We ran GGA-PBEsol on the (110) surface of Ag2Cu3F8 in C2/m (15.3 Å film) and found that its magnetization M is 0.23 Bohr magnetons per atom.
When the (110) surface of Ga4SiO8 in C2/m (8.5 Å film) is calculated with HSE, the γ$_{surf}$ is 1.24 J/m².